DFT results

formula	symmetry	functional	result
Ba2LaYSe4 (barium lanthanum yttrium selenide)	P2/m	r2SCAN+rVV10	d_NN(Y–Se) 2.93 Å; d_NN(La–Se) 3.03 Å; d_NN(Ba–Se) 3.20 Å
La6Al2O	Fm-3m	r2SCAN	d_NN(La–O) 2.51 Å; d_NN(La–Al) 3.57 Å
VW3Mo6	P21/m	r2SCAN	d_NN(V–Mo) 2.68 Å; Mo–Mo nearest-neighbor distance 2.70 Å; d_NN(W–Mo) 2.70 Å
intermetallic Fe3RhIr3	P6_3/m	r2SCAN	d_NN(Fe–Ir) 2.58 Å; d_NN(Rh–Ir) 2.66 Å
LiAgSO4	I-4	r2SCAN	d_NN(S–O) 1.48 Å; d_NN(Li–O) 1.95 Å; d_NN(Ag–O) 2.39 Å
Na2Tl3AgCl6 (sodium thallium silver chloride)	C2/m	r2SCAN+rVV10	d_NN(Ag–Cl) 2.79 Å; d_NN(Na–Cl) 2.80 Å; d_NN(Tl–Cl) 3.15 Å
intermetallic Sc4AgZn3	R-3m	r2SCAN	d_NN(Sc–Zn) 2.86 Å; d_NN(Sc–Ag) 2.92 Å
Ba3AcIr2O9 (barium actinium iridium oxide)	P6_3/mmc	r2SCAN	d_NN(Ir–O) 1.94 Å; d_NN(Ac–O) 2.42 Å; d_NN(Ba–O) 2.75 Å
La2MnPd4Ge3 (lanthanum manganese palladium germanide)	P-4m2	r2SCAN	d_NN(Pd–Ge) 2.49 Å; d_NN(Mn–Pd) 2.56 Å; d_NN(La–Ge) 3.32 Å
Cs3GeCl7	P4/mbm	r2SCAN+rVV10	d_NN(Ge–Cl) 2.28 Å; d_NN(Cs–Cl) 3.42 Å
C17H15NO2	P-1	r2SCAN+rVV10	d_NN(C–H) 1.08 Å; d_NN(C–O) 1.23 Å; C–C nearest-neighbor distance 1.35 Å; d_NN(C–N) 1.38 Å
Sc4RhIn12	Im-3m	r2SCAN	d_NN(Rh–In) 2.58 Å; In–In nearest-neighbor distance 3.04 Å; d_NN(Sc–In) 3.24 Å